First-principles data

| Crystal | Space group | Functional | Remark | Result |
|---|---|---|---|---|
| Y2Mn2O7 | Fd-3m, #227 | r²SCAN+U | - | maximum phonon frequency 732 1/cm; average phonon wavenumber 382 1/cm; θD (from mean phonon frequency) 733 K; maximum phonon gap width Δω_max 40 1/cm; zero-point energy (ZPE) 71.0 meV per atom; specific heat at constant volume at 298 K 0.511 J/(g K) |
| AgBi2O3F | P21/m | r²SCAN+rVV10 | - | maximum phonon frequency 586 1/cm; highest long-wavelength LO phonon frequency ωLO 586 1/cm; average phonon wavenumber 227 1/cm; θD (from mean phonon frequency) 435 K; maximum phonon gap width Δω_max 0 1/cm; zero-point energy (ZPE) 42.2 meV per atom |
| Pt3Cd | Cmmm, #65 | r2SCAN | - | maximum phonon frequency 212 1/cm; average phonon wavenumber 117 1/cm; θD (from mean phonon frequency) 225 K; maximum phonon gap width Δω_max 0 1/cm; zero-point energy (ZPE) 21.8 meV per atom; specific heat at constant volume at 298 K 0.139 J/(g K) |
| scandium(III) selenide (Sc2Se3) | C2/m, #12 | r2SCAN | - | maximum phonon frequency 313 1/cm; highest long-wavelength LO phonon frequency ωLO 312 1/cm; average phonon wavenumber 164 1/cm; θD (from mean phonon frequency) 315 K; maximum phonon gap width Δω_max 0 1/cm; zero-point energy (ZPE) 30.5 meV per atom |
| Sr10FeRu4O20 | I4/m, #87 | r²SCAN+U | may be too low, without LO-TO splitting | maximum phonon frequency 762 1/cm |
| Zn2TaN3 | Cmc2_1, #36 | r2SCAN | - | maximum phonon frequency 851 1/cm; highest long-wavelength LO phonon frequency ωLO 847 1/cm; average phonon wavenumber 360 1/cm; θD (from mean phonon frequency) 691 K; maximum phonon gap width Δω_max 127 1/cm; zero-point energy (ZPE) 67.0 meV per atom |
| mercury peroxide (HgO2) | C2/m, #12 | r²SCAN+rVV10 | - | maximum phonon frequency 876 1/cm; average phonon wavenumber 293 1/cm; θD (from mean phonon frequency) 562 K; maximum phonon gap width Δω_max 249 1/cm; zero-point energy (ZPE) 54.5 meV per atom; specific heat at constant volume at 298 K 0.260 J/(g K) |
| kieserite (MgSO4·H2O) | - | r2SCAN | - | maximum phonon frequency 3393 1/cm; highest long-wavelength LO phonon frequency ωLO 3391 1/cm; average phonon wavenumber 775 1/cm; θD (from mean phonon frequency) 1487 K; maximum phonon gap width Δω_max 1683 1/cm; zero-point energy (ZPE) 144.2 meV per atom |
| RbMoO(PO4)Cl | P4/nmm, #129 | r²SCAN+U | - | maximum phonon frequency 1167 1/cm; highest long-wavelength LO phonon frequency ωLO 1167 1/cm; average phonon wavenumber 397 1/cm; θD (from mean phonon frequency) 761 K; maximum phonon gap width Δω_max 307 1/cm; zero-point energy (ZPE) 73.8 meV per atom |
| LaAg2Si2 | I4/mmm | r2SCAN | - | maximum phonon frequency 430 1/cm; average phonon wavenumber 168 1/cm; θD (from mean phonon frequency) 323 K; maximum phonon gap width Δω_max 116 1/cm; zero-point energy (ZPE) 31.3 meV per atom; specific heat at constant volume at 298 K 0.283 J/(g K) |
| MgSc2SnO6 | R3, #146 | r2SCAN | - | maximum phonon frequency 718 1/cm; highest long-wavelength LO phonon frequency ωLO 718 1/cm; average phonon wavenumber 373 1/cm; θD (from mean phonon frequency) 716 K; maximum phonon gap width Δω_max 13 1/cm; zero-point energy (ZPE) 69.4 meV per atom |
| LaCrSe3 | Pnma, #62 | r2SCAN | may be too low, without LO-TO splitting | maximum phonon frequency 285 1/cm |
| GaHf3N2 | P6_3/mmc, #194 | r2SCAN | - | maximum phonon frequency 546 1/cm; average phonon wavenumber 262 1/cm; θD (from mean phonon frequency) 502 K; maximum phonon gap width Δω_max 234 1/cm; zero-point energy (ZPE) 48.7 meV per atom; specific heat at constant volume at 298 K 0.200 J/(g K) |
| double perovskite Ba2LuRuO6 | - | r2SCAN | - | maximum phonon frequency 763 1/cm; average phonon wavenumber 292 1/cm; θD (from mean phonon frequency) 560 K; maximum phonon gap width Δω_max 102 1/cm; zero-point energy (ZPE) 54.3 meV per atom; specific heat at constant volume at 298 K 0.318 J/(g K) |
| GaRhO3 | R-3, #148 | r2SCAN | - | maximum phonon frequency 677 1/cm; average phonon wavenumber 394 1/cm; θD (from mean phonon frequency) 756 K; maximum phonon gap width Δω_max 31 1/cm; zero-point energy (ZPE) 73.3 meV per atom; specific heat at constant volume at 298 K 0.413 J/(g K) |
| HgAsP | R3m | r²SCAN+rVV10 | - | maximum phonon frequency 428 1/cm; average phonon wavenumber 157 1/cm; θD (from mean phonon frequency) 302 K; maximum phonon gap width Δω_max 142 1/cm; zero-point energy (ZPE) 29.3 meV per atom; specific heat at constant volume at 298 K 0.226 J/(g K) |
| Rb3V5O14 | P31m, #157 | r2SCAN | - | maximum phonon frequency 1056 1/cm; highest long-wavelength LO phonon frequency ωLO 1055 1/cm; average phonon wavenumber 367 1/cm; θD (from mean phonon frequency) 705 K; maximum phonon gap width Δω_max 115 1/cm; zero-point energy (ZPE) 68.3 meV per atom |
| NiGeSe3 | C2/m, #12 | r²SCAN+rVV10 | - | maximum phonon frequency 321 1/cm; average phonon wavenumber 173 1/cm; θD (from mean phonon frequency) 332 K; maximum phonon gap width Δω_max 34 1/cm; zero-point energy (ZPE) 32.2 meV per atom; specific heat at constant volume at 298 K 0.315 J/(g K) |
| Bi2(SeO3)2(SeO4) | C2/c | r2SCAN | - | maximum phonon frequency 914 1/cm; highest long-wavelength LO phonon frequency ωLO 914 1/cm; average phonon wavenumber 343 1/cm; θD (from mean phonon frequency) 658 K; maximum phonon gap width Δω_max 72 1/cm; zero-point energy (ZPE) 63.8 meV per atom |
| rhombohedral lanthanum nickel manganite | R-3, #148 | r²SCAN+U | - | maximum phonon frequency 686 1/cm; average phonon wavenumber 324 1/cm; θD (from mean phonon frequency) 621 K; maximum phonon gap width Δω_max 35 1/cm; zero-point energy (ZPE) 60.2 meV per atom; specific heat at constant volume at 298 K 0.408 J/(g K) |
| chromium(II) bromide (CrBr2) | C2/m, #12 | r²SCAN+U+rVV10 | - | maximum phonon frequency 288 1/cm; average phonon wavenumber 134 1/cm; θD (from mean phonon frequency) 256 K; maximum phonon gap width Δω_max 67 1/cm; zero-point energy (ZPE) 24.8 meV per atom; specific heat at constant volume at 298 K 0.338 J/(g K) |
| La2CoCrO6 | P21/c | r²SCAN+U | - | maximum phonon frequency 701 1/cm; average phonon wavenumber 337 1/cm; θD (from mean phonon frequency) 646 K; maximum phonon gap width Δω_max 66 1/cm; zero-point energy (ZPE) 62.6 meV per atom; specific heat at constant volume at 298 K 0.405 J/(g K) |
| strontium scandate (SrSc2O4) | Pnma, #62 | r2SCAN | - | maximum phonon frequency 668 1/cm; highest long-wavelength LO phonon frequency ωLO 668 1/cm; average phonon wavenumber 333 1/cm; θD (from mean phonon frequency) 639 K; maximum phonon gap width Δω_max 0 1/cm; zero-point energy (ZPE) 61.9 meV per atom |
| AgMn2InSe4 | I-42m, #121 | r²SCAN+rVV10 | - | maximum phonon frequency 245 1/cm; highest long-wavelength LO phonon frequency ωLO 245 1/cm; average phonon wavenumber 138 1/cm; θD (from mean phonon frequency) 265 K; maximum phonon gap width Δω_max 13 1/cm; zero-point energy (ZPE) 25.7 meV per atom |